First-principles data

formula  symmetry  system  method  remark  association energy (> 0 is attractive) for N(O)^•••• + F(i)^× ⇌ (N(O)-F(i))^•••• [eV]
monoclinic HfO2  No. 14  F(i)-N(O) associate  PBE0  N_O–F_i(+4) can rearrange into a lower defect; the host may rearrange around N_O–F_i(+4); N_O–F_i can rearrange into a lower defect; the host may rearrange around F_i(0); F_i can rearrange into a lower defect  2.06